DFT results

With r2SCAN, we obtain for an O atom in an interstitial position near the boundary between orthorhombic HfO2(100) and amorphous SiO2 (0.1 Å into the orthorhombic HfO2 from interface 1, bonded to 1 Hf + 1 O at charge +1, bonded to 1 Hf + 1 Si at charge -2) (remark: one site in one model; a metastable level in HSE06; the same calculation in HSE06 missed its lab check) a transition level above valence band of orthorhombic HfO2 (0/-1) of 1.73 eV and a transition level above valence band of orthorhombic HfO2 (-1/-2) of 0.81 eV.